Within r2SCAN, hexagonal B5 Hf2 Pb1 Zr1 (space group #187) is found to have a bulk modulus K of 125 GPa. Ra2Hf2Si3O12 (space group P213) (no spin) was studied in r2SCAN, where its density equals 6.49 g/cm3 and its E_coh equals 6.74 eV per atom. triclinic C8 Nb3 Sc6 (space group #2) was studied in r2SCAN, where its density equals 4.87 g/cm3, its energy above the convex hull of competing phases equals -5 meV per atom, its E_coh equals 6.86 eV per atom and its density of states at the Fermi level equals 0.15 per eV per atom. the trigonal Co2 Ni1 S6 Tl1(0001) surface (space group #162) (slab: large) was studied in BEEF-vdW, on RPBE's structures (remark: relaxed again to a volume 9% larger than its try's), where its ΔE_ads of H* (DFT, BEEF-vdW) equals -0.19 eV, its BEEF-vdW adsorption energy of CO equals -0.15 eV and its ΔE_H* − ΔE_CO* (BEEF-vdW) equals -0.03 eV. The (11-21) surface of KXe34F (space group P-6m2) was studied in r2SCAN+rVV10, where its E_surf equals 0.1 J/m². orthorhombic Mg3 Mo1 N4 (space group #31) was studied in r2SCANh, where its volume per atom equals 13 Å³ per atom. monoclinic MnN (manganese mononitride) (space group #8) was studied in r2SCAN, where its density equals 6.10 g/cm3, its energy above the convex hull of competing phases equals 22 meV per atom, its E_coh equals 4.57 eV per atom and its density of states at the Fermi level equals 0.29 per eV per atom. Within r2SCAN, Zr3W2C4 (space group P-3m1) is found to have a magnetic moment of 0.0 μ_B/atom.